Computed values

SCAN predicts that Y2Mg3Cd5 [No. 38] (remark: doubtful: it includes the strain energy of another functional's geometry) has a formation energy per atom of -0.19 eV/atom.

DFT-PBE predicts that Cu5Ta3 [No. 187] has an atomic volume of 15.0 Å^3/atom.

MACE-MPA-0 (machine-learned potential) predicts that CrTi2TaC4 [No. 65] has a bulk modulus of 288 GPa.

DFT-PBE predicts that Pb2AlNbO6 [No. 123] (+2% uniaxial strain along [110]) has an E_strained − E_unstrained of 3.717 meV per atom and a uniaxial stress (tension positive) of 4.799 GPa.

DFT-PBEsol gives La2Pd2ZnSn [Pc] (-2.4% biaxial strain in the (100) plane) a calculated E_gap of 0.00 eV.

DFT-PBEsol gives Sn2CGe [No. 115] a formation energy per atom of 0.59 eV/atom.

DFT-PBE predicts that Sc3GaO6 [No. 146] has a mass density of 4.343 g/cm3, a nearest-neighbor distance averaged over all atoms of 2.029 Å, an a of 5.297 Å, a lattice constant c of 14.19 Å and a mean distance between the scandium site and the 6 closest atoms of 2.141 Å.

DFT (LDA) gives wurtzite SiGe (-1.2% uniaxial strain along [11-20]) an atomic volume of 20.4 Å^3/atom.

PET-OMAD-S+D3(BJ) (machine-learned potential) predicts that GaAlNP [No. 156] (-1% biaxial strain in the (0001) plane) has an atomic volume of 14.4 Å^3/atom.

DFT-PBEsol predicts that alpha′-NaV2O5 has a formation energy per atom of -2.38 eV/atom.

PBE+D3(BJ) predicts that SnSSe [P63mc] (+1.6% biaxial strain in the (0001) plane, other dimensions held) has a lowest optical phonon frequency at Γ (imaginary shown as negative) of 24.65 cm⁻¹.

DFT-PBE gives Y2GeSiO7 [No. 6] (+2% biaxial strain in the (001) plane) an a of 5.314 Å, a b-axis lattice constant of 8.321 Å, a lattice constant c of 7.410 Å, a mass density of 4.202 g/cm3, a nearest-neighbor distance averaged over all atoms of 1.788 Å and a shortest Y–neighbor distance in the first coordination shell of 2.199 Å.

DFT-PBEsol predicts that Ba2PtAuAs2 [P-6m2] (-0.75% biaxial strain in the (11-20) plane) has a calculated E_gap of 0.00 eV.

GFN1-xTB (tight binding) predicts that YGa3O6 [R3] (-3% biaxial strain in the (0001) plane) has an E_strained − E_unstrained of 15.84 meV per atom and a mean biaxial stress (tension positive) of -9.025 GPa.

DFT-PBE gives InAlP2 [No. 115] (-1% uniaxial strain along [110]) a calculated E_gap of 1.56 eV. Measurements on Al0.5In0.5P (alloy, F-43m) find a smallest direct gap of 2.61 eV (film, 6e+17 carriers per cm³, p-type cladding layer in laser structure, photoreflectance).

optB88-vdW predicts that AgLiTcCl6 [No. 146] has an atomic volume of 22.1 Å^3/atom.